DFT results

- BaTi2O5 (Pmmn): r²SCAN E_f -3.36 eV atom⁻¹